* surface-hydroxylated anatase TiO₂(001) (4.7 OH_t/nm²), surface O atom (bonded to Ti, and to Ti of the adsorbate; accepting an H bond from O; 0.1 Å above the adsorbate-free surface's top heavy atom) beside the adsorbed product of the step O-H* + Ti(C5Me5)(OMe)3 → O-Ti(C5Me5)(OMe)2* + MeOH, surface coverage 0.78 nm⁻²: r2SCAN+rVV10 (remark: the real surface's full reconstruction is left out; the product may have lower forms) bond length d(O-Ti) 1.79 Å, O–Ti bond length to the adsorbate 1.92 Å, H···A distance as acceptor A in O–H···A 1.64 Å